Calculated properties

pristine Co(0001), reaction HfCl4 → HfCl3* + Cl* at a full inhibitor layer of acetic acid (bound by AcOH → C2H3O2* + ½ H2; 6.8 per nm²), A = 1.47 nm², P = 10 Pa
functional: transition-state theory on optB88-vdW//r²SCAN+rVV10
remark: not checked against measurements; from a constrained structure, not a true saddle; the inhibitors move aside, over an unknown barrier; the product can fall back, so it assumes a further step that takes 1 s; the top may be a constrained point on the way into the layer; with estimated vibrations
log10(r$_{net}$ / s⁻¹) per site at 150 °C, competing reactions neglected: 0.3
log10(r$_{net}$ / s⁻¹) per site at 250 °C, competing reactions neglected: -2.2
log10(r$_{net}$ / s⁻¹) per site at 350 °C, competing reactions neglected: -3.8

amorphous Al$_{2}$O$_{3}$ with 7.2 OH per 100 Å² of surface, reaction O-H* + Ru(EtCp)2 → O-Ru(EtCp)* + EtCpH (Ru(EtCp)2 = bis(ethylcyclopentadienyl)ruthenium) at a full inhibitor layer of (dimethylamino)trimethylsilane (bound by SiMe3(NMe2) + H* → SiC3H9* + C2H7N; 2.7 per nm²), A = 1.11 nm², P = 10 Pa
functional: transition-state theory on optB88-vdW//r²SCAN+rVV10
remark: not checked against measurements; a higher saddle may lie on the way; from a constrained structure, not a true saddle; one patch of a glass that a learned potential made; the slab has a lower form; with estimated vibrations
log10(r$_{net}$ / s⁻¹) per site at 150 °C, competing reactions neglected: -32.0
log10(r$_{net}$ / s⁻¹) per site at 250 °C, competing reactions neglected: -26.3
log10(r$_{net}$ / s⁻¹) per site at 350 °C, competing reactions neglected: -22.5